Within PBE0, orthorhombic Cl2LiRb (space group Cmcm) is found to have a width of the electrochemical stability window vs. Li of 3.91 V.
Within r2SCAN0, CsLiCl2 (space group P4/nmm) (remark: the crystal is unstable) is found to have a width of the electrochemical stability window vs. Li of 4.11 V.
orthorhombic Cl3LiSr (space group Cmcm) was studied in r2SCAN0 (remark: the crystal is unstable), where its width of the electrochemical stability window vs. Li equals 4.12 V.